{"formula": "Sn8PbGe", "sg": "P4/m", "xc": "LDA", "remark": "doubtful", "DOS within ~0.4 eV of E_F [states/eV per atom]": 0.446}
{"formula": "Ti6TaAlC4", "sg": "P-6m2", "xc": "HSE06", "DOS within ~0.4 eV of E_F [states/eV per atom]": 0.363}
{"formula": "Ni5Pd3Ag2", "sg": "C2", "xc": "GAM", "DOS within ~0.4 eV of E_F [states/eV per atom]": 1.493, "spin polarisation of the electronic states near the Fermi level [%]": -76.81, "largest local magnetic moment (spin contribution) [Bohr magnetons]": 0.847, "E_mix (ref. Pd4Ag and Ni4Ag, both Immm) [meV atom⁻¹]": 50.83}
{"formula": "Nb3Fe2Pd", "sg": "P4/mmm", "xc": "PBEsol", "DOS within ~0.4 eV of E_F [states/eV per atom]": 0.982, "spin polarisation of the electronic states near the Fermi level [%]": 6.12, "max. Γ phonon freq. (computed cell) [1/cm]": 305.3, "largest local magnetic moment (spin contribution) [Bohr magnetons]": 0.194}
{"formula": "RuSn2", "sg": "I4/mcm", "xc": "HSE06", "DOS within ~0.4 eV of E_F [states/eV per atom]": 0.434}
{"formula": "TaGe", "sg": "Cmmm", "xc": "rev-vdW-DF2", "DOS within ~0.4 eV of E_F [states/eV per atom]": 0.666}
{"formula": "Hf2Ta3VC6", "sg": "P3m1", "xc": "AM05", "DOS within ~0.4 eV of E_F [states/eV per atom]": 0.312}
{"formula": "VW2N3", "sg": "P-62c", "xc": "PBEsol", "DOS within ~0.4 eV of E_F [states/eV per atom]": 0.515, "Voigt–Reuss–Hill shear modulus [GPa]": 238.9, "Hill Young's modulus E_H [GPa]": 596.4, "max. Γ phonon freq. (computed cell) [1/cm]": 650.0, "Poisson's ratio (Voigt–Reuss–Hill average)": 0.248, "longitudinal sound velocity v_l (polycrystalline) [km/s]": 7.311}
{"formula": "Ge5C", "sg": "P21", "case": "+4.5% uniaxial strain along [010]", "xc": "AM05", "DOS within ~0.4 eV of E_F [states/eV per atom]": 0.203}
{"formula": "NbSn3S8", "sg": "P-3m1", "case": "at 0.5 GPa", "xc": "HSE06+D3(BJ)", "DOS within ~0.4 eV of E_F [states/eV per atom]": 0.254}
{"formula": "PdIr7Si4", "sg": "I-42m", "xc": "HSE12", "DOS within ~0.4 eV of E_F [states/eV per atom]": 0.373}
{"formula": "La3Y3Zn3AlIn2", "sg": "Imm2", "xc": "HSE06", "DOS within ~0.4 eV of E_F [states/eV per atom]": 0.568}
{"formula": "ScAu4Sn", "sg": "F-43m", "xc": "PBEsol", "DOS within ~0.4 eV of E_F [states/eV per atom]": 0.563, "Voigt–Reuss–Hill shear modulus [GPa]": 16.56, "Hill Young's modulus E_H [GPa]": 47.62, "C11 [GPa]": 134.8, "C12 [GPa]": 123.3, "C44 [GPa]": 32.48}
{"formula": "Ga2AlN2Sb", "sg": "Cm", "xc": "HSE06", "DOS within ~0.4 eV of E_F [states/eV per atom]": 0.155}
{"formula": "NiCu2", "sg": "Cmcm", "xc": "HSE06", "DOS within ~0.4 eV of E_F [states/eV per atom]": 0.294, "max. Γ phonon freq. (computed cell) [1/cm]": 257.6}
{"formula": "titanium tritelluride", "sg": "P21/m", "xc": "TM", "DOS within ~0.4 eV of E_F [states/eV per atom]": 0.373}